DFT results

Calculations on the reaction Al-O + CH3OH → Al-OCH3 + H-O of one molecule with one Al-O bond in a-Al₂O₃ (attack on the Al of an AlO4 unit at one 1.73 Å bond chosen for a low saddle point, leaving O shared by 3 Al at 127° and 134° to that bond) with transition-state theory on r²SCAN+rVV10 (remark: not checked against measurements; a learned potential made the glass; other bonds change too; may be several orders of magnitude too high; the search is unsure in glasses with a metal; the attacked bond doesn't fully break; includes a lasting rearrangement of the glass; no tunnelling or back reaction) yield a base-10 logarithm of the per-bond reaction rate in s⁻¹ under equilibrium with the gas phase (p = 1 bar, T = 25 °C) of -17.1.
With transition-state theory on r²SCAN+rVV10, we obtain for the reaction Si-O + HF → Si-F + H-O of one molecule with one Si-O bond in a-MgSiO₃ (one site chosen for a low-lying TS, bond length 1.59 Å, attacked Si neighbors: 4 O, leaving O neighbors: 1 Si + 2 Mg, angles to the bond: 90°, 135°) (remark: not checked against measurements; a learned potential made the glass; other bonds change too; may be several orders of magnitude too high; the search is unsure in glasses with a metal; the highest of 2 saddles; the attacked bond doesn't fully break; counted from a lower form of the glass; no tunnelling or back reaction) a base-10 logarithm of the per-bond reaction rate in s⁻¹ under equilibrium with the gas phase (p = 1 bar, T = 25 °C) of -1.7.